First-principles data

r2SCAN+rVV10 run on clean (1-102) face of Al2O3 in the alpha phase, Cl atom (bonded to Al of the surface; accepting an H bond from O) of reacted HCl (split into Cl (on Al) and H (on O)), coverage 0.82 × 10¹⁴ cm⁻² (remark: other products may be lower) finished: bond length Cl-Al (to the surface) = 2.23 Å, hydrogen-bond length from H to its acceptor (accepted from O) = 2.05 Å, height above the adsorbate-free surface's top heavy atom = 1.9 Å